interstitial N at the (211) twin boundary in C11b MoSi2 (preferred segregation site, areal solute density 1/0.85 nm⁻²) was studied in r²SCAN, where its smallest N-Si spacing around the N solute equals 1.81 Å, its smallest N-Mo spacing around the N solute equals 2.11 Å, its Bader charge on the N solute atom equals -2.24 e and its volume of the Voronoi polyhedron around the N solute equals 9.7 Å3.
RuAl(110) / cubic 3C-SiC(111) (Si-terminated) coincidence interface containing interstitial N (energetically preferred site, 1.64 nm² of interface per solute atom, 13:20 surface cells matched at 16.1°, mismatch strain of 0.8% and -1.3% taken up by SiC) was studied in r²SCAN (remark: an idealized interface, with no sites tried inside the SiC), where its smallest N-Si spacing around the N solute equals 1.69 Å, its smallest N-Al spacing around the N solute equals 1.79 Å, its smallest N-Ru spacing around the N solute equals 2.03 Å, its Bader charge on the N solute atom equals -1.88 e and its volume of the Voronoi polyhedron around the N solute equals 10.2 Å3.